DFT results

At the r2SCAN+rVV10 level, AgPtSe<sub>2</sub> (Fd-3m, No. 227) shows a volume per atom of 19.4 A^3/atom.
At the r2SCAN+rVV10 level, CuMnOSe (P2<sub>1</sub>/m, No. 11) shows a formation energy per atom of -1.05 eV per atom.
According to DFT (r2SCAN), the Mn<sub>3</sub>Fe (10-14) surface (R-3m, No. 166) has a work function Φ of 4.66 eV.
At the hybrid DFT (HSE06) level, Ag<sub>3</sub>NSeO<sub>3</sub> (R3c, No. 161) shows a net magnetic moment μ of 0.00 μ_B/atom.
According to DFT (r2SCAN), Re<sub>4</sub>Ir<sub>5</sub>B (P-6m2, No. 187) has a mass density of 21.02 g/cm^3, a decomposition energy ΔE<sub>d</sub> (compound minus competing phases) of 107 meV/atom, a cohesion energy of 7.32 eV per atom and an electronic density of states at the Fermi level N(E<sub>F</sub>) of 0.55 per eV per atom.
According to DFT (r2SCAN), Ni<sub>2</sub>WAl (Pm-3m, No. 221) has a mass density of 10.93 g/cm^3, a decomposition energy ΔE<sub>d</sub> (compound minus competing phases) of 228 meV/atom, a cohesion energy of 5.37 eV per atom and an electronic density of states at the Fermi level N(E<sub>F</sub>) of 0.97 per eV per atom.
At the DFT (r2SCAN) level, FeNi<sub>3</sub>Ge<sub>3</sub>As (Pm, No. 6) shows a bulk elastic modulus of 135 GPa.
At the DFT (r2SCAN) level, MgPdCu (P4mm, No. 99) shows a formation energy per atom of -0.39 eV per atom.
According to r2SCAN+rVV10, MgSn2Sb2 (Cmc21) has a calculated band gap of 0.00 eV.
At the DFT (r2SCAN) level, Sr<sub>2</sub>Y<sub>2</sub>CP<sub>2</sub> (P4/mmm, No. 123) shows a mass density of 3.52 g/cm^3, a decomposition energy ΔE<sub>d</sub> (compound minus competing phases) of 26 meV/atom, a cohesion energy of 4.85 eV per atom and an electronic density of states at the Fermi level N(E<sub>F</sub>) of 0.16 per eV per atom.
According to DFT (r2SCAN), KLiO2 (Pmmn) has a net magnetic moment μ of 0.00 μ_B/atom.
According to DFT (r2SCAN), Mg<sub>2</sub>WFe (P4/nmm, No. 129) has a mass density of 6.58 g/cm^3, a decomposition energy ΔE<sub>d</sub> (compound minus competing phases) of 66 meV/atom, a cohesion energy of 3.95 eV per atom and an electronic density of states at the Fermi level N(E<sub>F</sub>) of 0.50 per eV per atom.
According to DFT (r2SCAN), Mo4C (Pmn21) has a mass density of 9.52 g/cm^3, a cohesion energy of 6.02 eV per atom and an electronic density of states at the Fermi level N(E<sub>F</sub>) of 0.501 per eV per atom.
At the hybrid DFT (HSE06) level, K<sub>2</sub>RuNbO<sub>6</sub> (Fm-3m, No. 225) shows a volume per atom of 12.1 A^3/atom.
At the DFT (r2SCAN) level, TaNb<sub>4</sub>Ni<sub>4</sub>P<sub>4</sub> (I4/m, No. 87) shows a bulk elastic modulus of 231 GPa.
According to r2SCAN+U, CaCuO<sub>2</sub> (Cmmm, No. 65) (remark: not an altermagnet) has a transport spin polarization for the optimal current direction of 0.00 %, a max. AM spin splitting of 0.00 eV and an average altermagnetic spin splitting of 0.000 eV.